First-principles data

Task: estimate the r²SCAN result for In7Ba2Ge(1 1 2) surface [P-4m2, tetragonal].
Answer: r2SCAN molecular adsorption energy of NH3 -0.71 eV